Computed values

crystal, space group, case, functional, remark, result
NbRh, Pmma, "Co substituting for Rh (site 2 of 2), 1 in 12", hybrid DFT (HSE06), -, density of states within about 0.4 eV of the Fermi level 0.720 states/eV per atom
ZrPtIn₅ intermetallic, No. 123, "Pb_{In} (11-fold site), 1 in 20", vdW-DF-cx, -, density of states within about 0.4 eV of the Fermi level 0.485 states/eV per atom
Ti5Ge3, P-31m, -, DFT (LDA), -, density of states within about 0.4 eV of the Fermi level 0.779 states/eV per atom
Hf₂Zr₂MoC₅ (hafnium zirconium molybdenum carbide), No. 160, "Mo_{Zr}× (site 2 of 2), 30-atom cell", r2SCAN+D3(BJ)-ATM, -, density of states within about 0.4 eV of the Fermi level 0.264 states/eV per atom
Y₂InP (yttrium indium phosphide), No. 166, "Y_{In}×, 28-atom cell", DFT (r2SCAN), -, density of states within about 0.4 eV of the Fermi level 0.548 states/eV per atom
NbMo₃ intermetallic, No. 225, -, DFT (r2SCAN), -, density of states within about 0.4 eV of the Fermi level 0.500 states/eV per atom
Hf₃Fe₂In intermetallic, No. 123, "V_{In}×, 24-atom cell", DFT-PBEsol, -, density of states within about 0.4 eV of the Fermi level 0.804 states/eV per atom
Ti2InGa, P4/mmm, "neutral Ti vacancy, 32-atom cell", DFT (r2SCAN), -, density of states within about 0.4 eV of the Fermi level 0.717 states/eV per atom
D03 V₃Al, -, -, SCAN+rVV10, "doubtful: the average over energy may be far from the value at the Fermi level itself, and can even change the other way", density of states within about 0.4 eV of the Fermi level 1.018 states/eV per atom
CuGaGe (copper gallium germanide), No. 216, "Cd_{Ga}, 1 in 8", SG4, -, density of states within about 0.4 eV of the Fermi level 0.346 states/eV per atom
Sr₂MgAu₃Al₄ intermetallic, No. 21, "Si_{Al} (site 1 of 3), 1 in 12", DFT-PBEsol, -, density of states within about 0.4 eV of the Fermi level 0.474 states/eV per atom
V₆GeSb, No. 200, "Si_{Sb}, 1 in 4", DFT (LDA), -, density of states within about 0.4 eV of the Fermi level 1.208 states/eV per atom
Cu₂HgSnSe₂Te₂, No. 42, "V_{Cu}×, 32-atom cell", DFT-PBEsol, -, density of states within about 0.4 eV of the Fermi level 0.321 states/eV per atom
VNi2Si3, P-4m2, "neutral C interstitial, 24-atom cell", DFT (LDA), -, density of states within about 0.4 eV of the Fermi level 0.548 states/eV per atom
AuAl₇ intermetallic, No. 225, "Zn_{Al} (next to 12 Al), 1 in 56", hybrid DFT (HSE06), doubtful, density of states within about 0.4 eV of the Fermi level 0.313 states/eV per atom
ZrMoO₄ (zirconium molybdenum oxide), No. 65, "V_{Mo}×, 24-atom cell", DFT-PBEsol, -, density of states within about 0.4 eV of the Fermi level 0.249 states/eV per atom; spin polarisation near the Fermi level 51.07 %; net spin moment of the cell 1.993 μB; largest spin moment on one atom 0.963 μB
IrGaO₄ (iridium gallium oxide), No. 109, -, MS-PBEl, -, density of states within about 0.4 eV of the Fermi level 0.362 states/eV per atom
Zr₂Ni₂Au intermetallic, No. 127, -, DFT (r2SCAN), -, density of states within about 0.4 eV of the Fermi level 0.650 states/eV per atom
Ni3In, P63/mmc, -, hybrid DFT (HSE06), -, density of states within about 0.4 eV of the Fermi level 0.367 states/eV per atom; spin polarisation near the Fermi level -34.78 %; largest spin moment on one atom 0.671 μB
CoPt₄ intermetallic, No. 139, "V_{Pt}× (next to 12 Pt), 25-atom cell", DFT (r2SCAN), -, density of states within about 0.4 eV of the Fermi level 1.023 states/eV per atom; spin polarisation near the Fermi level -26.14 %; net spin moment of the cell 16.6 μB; largest spin moment on one atom 2.261 μB
TaMoS₃Se, No. 164, "Ta_{Mo}×, 36-atom cell", r2SCAN+rVV10, -, density of states within about 0.4 eV of the Fermi level 0.402 states/eV per atom
HfNbCN, P4mm, "P substituting for N (site 1 of 4), 25% P", vdW-DF3-opt2, -, density of states within about 0.4 eV of the Fermi level 0.346 states/eV per atom
TaNb₆In intermetallic, No. 200, -, mBEEF, -, density of states within about 0.4 eV of the Fermi level 0.977 states/eV per atom
Ca3La3Sn4, Amm2, -, HISS, -, density of states within about 0.4 eV of the Fermi level 0.434 states/eV per atom